First-principles data

r2SCAN+rVV10 gives the reaction TiCl4 → TiCl3* + Cl* (dissociative adsorption) on bare GaN(10-10) (periodic cell with a 0.99 nm² cross section) (remark: other bonds change too; the saddle covers only a later part of the step; charges from the smooth valence density) a transition-state Bader charge of the reacting gallium atom of 1.62 e, a transition-state Bader charge of the reacting nitrogen atom of -1.54 e, a transition-state Bader charge of the reacting titanium atom of 2.05 e and a transition-state Bader charge of the reacting chlorine atom of -0.61 e.

r2SCAN+rVV10 predicts that the etch step *GaBr + HBr(g) → *GaBr-Br + H (on 1 As), where Br is shared with Ga (HBr splitting its H-Br bond; once the site has reacted with 1 HBr) on clean GaAs(110) (periodic slab with a lateral area of 1.35 nm²) (remark: the molecule first splits at other atoms; the saddle covers only a later part of the step; charges from the smooth valence density) has a transition-state Bader charge q of the reacting gallium atom of 1.02 e, a transition-state Bader charge q of the reacting arsenic atom of -0.24 e, a transition-state Bader charge q of the reacting bromine atom of -0.58 e and a transition-state Bader charge q of the reacting hydrogen atom of -0.19 e.